- LuCoSi in Pnma: r2SCAN net spin moment 0.00 μ_B/atom
- Zn9Ni4Zr11 in Cmmm: r2SCAN net spin moment 0.08 μ_B/atom
- Rh2UB2C in I4/mmm: r2SCAN net spin moment 0.00 μ_B/atom
- CoRbOSe in P21: r2SCAN+rVV10 net spin moment 0.00 μ_B/atom